Compound; Space group; Theory; Remark; TO phonon at Γ [cm⁻¹]; experiment
ceria (CeO2); Fm-3m; PBE0; -; 266; zone-centre TO phonon = 274 cm⁻¹ (F1u mode)
TiN (titanium mononitride); -; AM05; -; 537; -
Cs2SO4; Pnma; B3LYP; the highest polar mode's; 1116; -
Ba3V2O8 (barium orthovanadate); R-3m; GGA-PBEsol; the highest polar mode's; 860; -
rutile MgF2; P42/mnm; revPBE; the highest polar mode's; 406; -
α-CsCl; Pm-3m; PBE+D3; -; 89.3; zone-centre TO phonon = 2.95 THz (infrared absorption)
perovskite potassium cobalt trifluoride; -; HSE; the highest polar mode's; 220; -
cubic ZrO2; Fm-3m; PBE0; -; 254; zone-centre TO phonon = 354 cm⁻¹ (fluorite)